First-principles data

SrVO(PO4) (C2/c), at 600 K; r2SCAN+U; frequency below which heat is carried in 100 nm grains (50%) 112 cm-1; frequency below which heat is carried in 100 nm grains (90%) 625 cm-1
LaIn3S6 (P21/m), at 300 K; DFT-r2SCAN; frequency below which heat is carried in 100 nm grains (50%) 44 cm-1; frequency below which heat is carried in 100 nm grains (90%) 140 cm-1
Na2SeO4 (Fddd), at 300 K; DFT-r2SCAN; frequency below which heat is carried in 100 nm grains (50%) 59 cm-1; frequency below which heat is carried in 100 nm grains (90%) 180 cm-1
Tm(SO4)(OH) (P21/c), at 300 K; DFT-r2SCAN; frequency below which heat is carried in 100 nm grains (50%) 53 cm-1; frequency below which heat is carried in 100 nm grains (90%) 182 cm-1
LuSF (R-3m), at 300 K; DFT-r2SCAN; frequency below which heat is carried in 100 nm grains (50%) 67 cm-1; frequency below which heat is carried in 100 nm grains (90%) 135 cm-1
TaMnRuSn (F-43m), at 600 K; DFT-r2SCAN; frequency below which heat is carried in 100 nm grains (50%) 107 cm-1; frequency below which heat is carried in 100 nm grains (90%) 207 cm-1
InVO4 (Pnc2), at 300 K; DFT-r2SCAN; frequency below which heat is carried in 100 nm grains (50%) 90 cm-1; frequency below which heat is carried in 100 nm grains (90%) 302 cm-1
AgGaSiSe4 (I-4), at 600 K; r2SCAN+rVV10; frequency below which heat is carried in 100 nm grains (50%) 31 cm-1; frequency below which heat is carried in 100 nm grains (90%) 82 cm-1
BaV4O9 (P2/c), at 600 K; r2SCAN+U; frequency below which heat is carried in 100 nm grains (50%) 69 cm-1; frequency below which heat is carried in 100 nm grains (90%) 311 cm-1
YBiTe3 (P21/m), at 600 K; r2SCAN+rVV10; frequency below which heat is carried in 100 nm grains (50%) 26 cm-1; frequency below which heat is carried in 100 nm grains (90%) 90 cm-1
Ba2CaSi4B2O14 (I-42m), at 300 K; DFT-r2SCAN; frequency below which heat is carried in 100 nm grains (50%) 74 cm-1; frequency below which heat is carried in 100 nm grains (90%) 456 cm-1
Ga2Se2S (I41md), at 300 K; r2SCAN+rVV10; frequency below which heat is carried in 100 nm grains (50%) 40 cm-1; frequency below which heat is carried in 100 nm grains (90%) 151 cm-1
Cu2Al2SeS3 (C2), at 600 K; DFT-r2SCAN; frequency below which heat is carried in 100 nm grains (50%) 46 cm-1; frequency below which heat is carried in 100 nm grains (90%) 110 cm-1
BaLaCuSe3 (Pnma), at 300 K; r2SCAN+rVV10; frequency below which heat is carried in 100 nm grains (50%) 43 cm-1; frequency below which heat is carried in 100 nm grains (90%) 113 cm-1
Ca2ZnSnO5 (Cmc21), at 600 K; DFT-r2SCAN; frequency below which heat is carried in 100 nm grains (50%) 104 cm-1; frequency below which heat is carried in 100 nm grains (90%) 274 cm-1
NaErGeO4 (Pnma), at 300 K; DFT-r2SCAN; frequency below which heat is carried in 100 nm grains (50%) 69 cm-1; frequency below which heat is carried in 100 nm grains (90%) 177 cm-1
BaCaSn (Pnma), at 600 K; DFT-r2SCAN; frequency below which heat is carried in 100 nm grains (50%) 39 cm-1; frequency below which heat is carried in 100 nm grains (90%) 75 cm-1
Ag3NbTe2S2 (Cmm2), at 300 K; r2SCAN+rVV10; frequency below which heat is carried in 100 nm grains (50%) 26 cm-1; frequency below which heat is carried in 100 nm grains (90%) 52 cm-1
InGeTe3 (P-31m), at 300 K; r2SCAN+rVV10; frequency below which heat is carried in 100 nm grains (50%) 34 cm-1; frequency below which heat is carried in 100 nm grains (90%) 62 cm-1
BaYSi4N7 (P63mc), at 600 K; DFT-r2SCAN; frequency below which heat is carried in 100 nm grains (50%) 87 cm-1; frequency below which heat is carried in 100 nm grains (90%) 460 cm-1
AlVO4 (P-1), at 600 K; DFT-r2SCAN; frequency below which heat is carried in 100 nm grains (50%) 82 cm-1; frequency below which heat is carried in 100 nm grains (90%) 302 cm-1
Rb2Al2Sb2O7 (P-3m1), at 300 K; DFT-r2SCAN; frequency below which heat is carried in 100 nm grains (50%) 60 cm-1; frequency below which heat is carried in 100 nm grains (90%) 184 cm-1
YbBO3 (R-3c), at 300 K; DFT-r2SCAN; frequency below which heat is carried in 100 nm grains (50%) 78 cm-1; frequency below which heat is carried in 100 nm grains (90%) 177 cm-1
Chevrel phase CeMo6S8, at 600 K; DFT-r2SCAN; frequency below which heat is carried in 100 nm grains (50%) 64 cm-1; frequency below which heat is carried in 100 nm grains (90%) 173 cm-1
SrAl2P2 (P63/mmc), at 600 K; DFT-r2SCAN; frequency below which heat is carried in 100 nm grains (50%) 109 cm-1; frequency below which heat is carried in 100 nm grains (90%) 256 cm-1
Ca5FeSi6O18 (P-1), at 300 K; r2SCAN+U; frequency below which heat is carried in 100 nm grains (50%) 75 cm-1; frequency below which heat is carried in 100 nm grains (90%) 401 cm-1
MnInAlTe4 (I-4), at 600 K; r2SCAN+rVV10; frequency below which heat is carried in 100 nm grains (50%) 31 cm-1; frequency below which heat is carried in 100 nm grains (90%) 61 cm-1
CaAlH5 (P21/c), at 600 K; DFT-r2SCAN; frequency below which heat is carried in 100 nm grains (50%) 85 cm-1; frequency below which heat is carried in 100 nm grains (90%) 172 cm-1
ZnCo2F6 (P-31m), at 300 K; r2SCAN+U; frequency below which heat is carried in 100 nm grains (50%) 88 cm-1; frequency below which heat is carried in 100 nm grains (90%) 225 cm-1
double perovskite La2CoPtO6, at 600 K; r2SCAN+U; frequency below which heat is carried in 100 nm grains (50%) 61 cm-1; frequency below which heat is carried in 100 nm grains (90%) 227 cm-1
YMoN3 (P21/m), at 600 K; DFT-r2SCAN; frequency below which heat is carried in 100 nm grains (50%) 94 cm-1; frequency below which heat is carried in 100 nm grains (90%) 244 cm-1
AlCr5Se8 (F-43m), at 600 K; DFT-r2SCAN; frequency below which heat is carried in 100 nm grains (50%) 54 cm-1; frequency below which heat is carried in 100 nm grains (90%) 120 cm-1